Cs₂LiRhCl₆ (space group Fm3̄m) by r2SCAN+rVV10 => volume 25 Å³ per atom
Be₄OF₆ (space group R3) by r2SCAN+rVV10 => volume 9 Å³ per atom
CsMo₃Te₆ (space group P1̄) by r2SCAN+rVV10 => density 6.10 g/cm³, energy above competing phases 23 meV/atom, cohesive energy 3.84 eV/atom, states at Fermi level 0.14 per eV per atom
Rb2MnPdCl6 (space group P4/mmm) by r2SCAN+U => volume 25 Å³ per atom